DFT results

Formula & System & Theory & Remark & Result \\
\hline
Ta-N bond breaking by aqueous H$_{3}$PO$_{4}$ etchant on surface-oxidized Ta nitride (surface cluster model TaO(OH)$_{2}$-NHTaO(OH)$_{2}$) & 3 further explicit waters, etchant at 1 mol/L, a path on which the metal first binds the new group & ωB97M-V/SMD//B3LYP-D4 & this method missed its lab check; no saddle was found, so a constrained structure stands in for it; includes the metal's uptake of water; the metal may hold too few waters; forms with a further bridge, which can be much lower, were left out & relative electronic energy of TS3 (Ta-N scission, separated reactants set to zero) -193.9 kJ/mol \\
HF$_{2}$⁻ attack on a Sn(OH)-OSnOH cluster representing SnO with Sn–O bond rupture in aqueous medium & 3 further explicit waters, etchant at 1 mol/L, a path on which the metal first binds the new group & ωB97M-V/SMD//B3LYP-D4 & this method missed its lab check; no saddle was found, so a constrained structure stands in for it; includes the metal's uptake of water; the metal may hold too few waters; forms with a further bridge, which can be much lower, were left out & relative electronic energy of TS3 (Sn-O scission, separated reactants set to zero) -147.2 kJ/mol \\
the aqueous oxidation of the Zn-S bond of Zn(OH)(H2O)2-SH (a cluster model of ZnS) by Br2 & 3 further explicit waters, etchant at 1 mol/L, multistep oxidation & ωB97M-V/SMD//B3LYP-D4 & this method missed its lab check; the vibrations don't confirm a saddle; includes the metal's uptake of water; the metal may hold too few waters & ΔE$_{el}$(TS3, Zn–Br formation) vs. separated reactants -221.2 kJ/mol \\
reaction in which HF$_{2}$⁻ cleaves the Hf–N bond of Hf(OH)$_{3}$-NHHf(OH)$_{3}$, a model fragment of an oxidised hafnium nitride surface, in an aqueous medium & 3 further explicit waters, etchant at 1 mol/L, a path on which the metal first binds the new group & ωB97M-V/SMD//B3LYP-D4 & this method missed its lab check; no saddle was found, so a constrained structure stands in for it; includes the metal's uptake of water; the metal may hold too few waters; forms with a further bridge, which can be much lower, were left out & relative electronic energy of TS3 (Hf-N scission, separated reactants set to zero) -266.8 kJ/mol \\